Computed values

At the r2SCAN level, an In atom (bonded to 6 O; 3.93 Å from the defect) at an O vacancy (charge 0; the missing O was bonded to 2 In and 2 Zn; nearest metals Zn at 1.7 Å, In at 1.9 Å, In at 2.1 Å, Zn at 2.6 Å and Zn at 3.2 Å) in amorphous InGaZnO4 (cooled at 270 K/ps) (remark: such values missed their lab check, which had only other elements; a learned potential made the glass) shows a ¹¹⁵In quadrupolar coupling constant C_Q of -161 MHz and a quadrupole asymmetry parameter η of 0.67.